At the transition-state theory with Eckart tunneling on PBE0-D3(BJ)//ωB97X-D3(BJ) level, gas-phase SiH2Cl2 activation by RhH(PF3)3 through oxidative addition to yield RhH(SiH2Cl)Cl(PF3)3 (remark: the same calculation in ωB97M-V missed its lab check on rates; may be far slower at low pressure) shows a log10 k_HPL at 100 °C (k in cm³/molecule/s) of -19.7, a log10 k_HPL at 200 °C (k in cm³/molecule/s) of -19.0, a log10 k_HPL at 300 °C (k in cm³/molecule/s) of -18.5 and a log10 k_HPL at 400 °C (k in cm³/molecule/s) of -18.1.

At the one-shot HSE06 on r²SCAN+rVV10 orbitals and geometries level, a free-standing (111) film of 5 cation layers cut from rhombohedral (R3) HfO2 (indexed on a 5.1 × 5.1 × 5.1 Å cell, with 1 HF taken up on each face per 44 Å² cell, faces named by its polarization as cut) (remark: not checked against measurements; the film left that phase as it relaxed, and what it became depends on the search; rough, as the bare film leaves this phase) shows a total-energy change on adsorption per HF added to the pristine slab (negative if stabilizing) of -1.976 eV.

According to ωB97M-V/SMD//B3LYP-D4, Hf–O bond cleavage in Hf(OH)3-OHf(OH)3 (a cluster model of HfO2) by HF2⁻ in aqueous solution (1 M etchant, 4 more waters treated explicitly, bond from the metal to the incoming group forms first) (remark: this method missed its lab check; includes the metal's uptake of water; the metal may hold too few waters; forms with a further bridge, which can be much lower, were left out) has an electronic energy of the product complex relative to the isolated reactants of -243.3 kJ/mol.

According to HSE06, an O vacancy near the interface of amorphous La2O3 on amorphous HfO2 (4.3 Å into the amorphous HfO2 from interface 1, at a site bonded to 3 Hf) (remark: one site in one model; a nearby site is lower; a lower state of another sort isn't counted; includes a wider rearrangement of the stack; a lower structure may be missing; this method missed its lab check; includes rebonding) has an optical (vertical) transition level ε_opt(+2→+1) with respect to the valence band maximum of amorphous La2O3 of 4.14 eV, a Franck-Condon shift in the final state of the +2 → +1 charge transition of 1.63 eV, an optical (vertical) transition level ε_opt(+1→+2) with respect to the valence band maximum of amorphous La2O3 of 1.47 eV, a Franck-Condon shift in the final state of the +1 → +2 charge transition of 1.04 eV and a ΔQ (+2/+1) of 22.3 amu^½ Å.

At the r²SCAN ΔSCF level, a Zn atom (with a share of the trapped electrons; neighbours O at 2.01, 2.07 and 2.09 Å; nearest metal Zn at 2.61 Å; 1.6 Å from the defect) at an O vacancy (charge 0; the missing O was bonded to 4 Zn; nearest metals Zn at 1.6 Å, Zn at 1.7 Å, Zn at 1.8 Å, Zn at 2.0 Å and Zn at 3.4 Å) in a-In-Zn-O (cation ratio In:Zn = 1:5) (remark: not checked against measurements; a learned potential made the glass) shows a Zn 2p binding energy relative to the average for zinc in the defect-free film of 0.24 eV.

According to TASK on r²SCAN geometries, AlP (F-43m) with C on 6.25% of the Al sites (1.5×10²¹ cm⁻³) (periodic array of neutral dopants, at the undoped r2SCAN lattice, no spin-orbit coupling) (remark: not checked against measurements) has a shift of the valence band maximum on doping, referenced to the host atomic cores of 0.093 eV, a retained spectral weight at the valence band maximum (VBM) of 94 %, a C contribution to the valence band maximum of 0.8 %, a VBM spin splitting (minority − majority) of 0.034 eV, a conduction-band shift ΔE_c relative to the undoped crystal, aligned at the host cores of -0.001 eV and an unfolded spectral weight of the conduction band minimum of 91 %.

According to r²SCAN ΔSCF, an O atom (neighbours Ga at 1.80 Å (which has 4 O), Zn at 1.93 Å (4 O), Zn at 1.93 Å (4 O); 3.3 Å from the defect) at an O vacancy holding one H (charge -1; as H on metal; the missing O was bonded to 2 Ga and 1 Zn; nearest metals Ga at 1.9 Å, Zn at 2.1 Å, Ga at 2.6 Å, Zn at 3.0 Å and Zn at 3.1 Å) in a-Ga-Zn-O (cation ratio Ga:Zn = 1:1) (remark: not checked against measurements; a learned potential made the glass; metals trap two of the electrons; without the cell's charged background, about 0.2 eV higher per unit of positive charge) has an O 1s binding energy relative to the average for oxygen in the defect-free film of -0.30 eV.

According to harmonic transition-state theory on rev-vdW-DF2, the reaction Rh(hfac)(CO)2* + O* → Rh(hfac)(CO)* + CO2* on Rh(111) precovered with 7.6 O per nm² (1.57 nm² cell, hfac: hexafluoroacetylacetonate) (remark: this method missed its lab check on clean surfaces' barriers; the layer rearranges into a higher form than its reference, and a lower one may exist; the layer has a lower arrangement that the search missed; the search may have missed a lower arrangement of the layer; the barrier may be too low, as DFT didn't follow the whole path; DFT didn't follow the whole path; may be too fast, as any rise to the separated fragments isn't counted) has a log10(k_f/s⁻¹) at 200 °C, per site at unit coverages of -0.7, a log10(k_f/s⁻¹) at 300 °C, per site at unit coverages of 1.7 and a log10(k_f/s⁻¹) at 400 °C, per site at unit coverages of 3.4.

According to r2SCAN, a fluorine-for-carbon substitution neighboring a carbon-on-silicon antisite in 4H-SiC (4H host, defect of charge -3 at the Si site having 4 C atoms between 1.89 and 1.90 Å away) has a C Bader charge (one atom, 1.4 Å from the defect center) of -1.50 e, a C Bader charge (one atom, 2.4 Å from the defect center) of -2.61 e, an average net Bader charge of 2 carbon atoms at a distance of 2.5 Å from the defect centre of -2.62 e, an average net Bader charge of 3 silicon atoms at a distance of 2.6 Å from the defect centre of 2.74 e, a Si Bader charge (one atom, 3.0 Å from the defect center) of 2.74 e and an average net Bader charge of 3 silicon atoms at a distance of 3.1 Å from the defect centre of 2.74 e.

At the r²SCAN on HSE06 geometries level, the copper interstitial neighboring a hafnium-for-silicon substitution in alpha-quartz SiO2 (P3_221) (charge 0, spin 1/2, about C1 symmetry, nucleus: Hf with 4 O at 1.93 to 1.98 Å and 1 Cu at 2.61 Å, part of the defect, 2.61 Å from the atom with the most spin) (remark: this charge is never the stable one) shows a site spin magnetisation (Voronoi-cell integration) of 0.178 electrons.

At the HSE06+D3(BJ)//r²SCAN+rVV10 level, a lone Sb adatom on pristine Ge(100) (asymmetric dimers, p(2×2) periodicity) (not reacted with the substrate) (remark: the same calculation in r2SCAN+rVV10 missed its lab check; may include a change of the surface itself; the intact adatom is only metastable) shows an energy required to remove the adatom from the surface to vacuum as a free atom of 2.69 eV.

At the r²SCAN molecular dynamics level, one impact of a neutral 50 eV Ar atom on rearranged amorphous Si3N4 with F and NH (incident at 75° from the normal, on a line that passes 0.80 Å from H 0.7 Å above the top and 1.53 Å from N at the top, slab at 0 K, depths below the host's highest atom, negative above it) (remark: one trajectory, not a mean; a learned potential made the glass) shows a projectile depth in the 27.3 fs snapshot of -1.48 Å, a projectile depth in the 31.9 fs snapshot of -1.49 Å, a projectile depth in the 41.2 fs snapshot of -1.53 Å, a projectile depth in the 54.8 fs snapshot of -1.66 Å, a projectile depth in the 67.2 fs snapshot of -2.20 Å and a projectile depth in the 78.4 fs snapshot of -2.78 Å.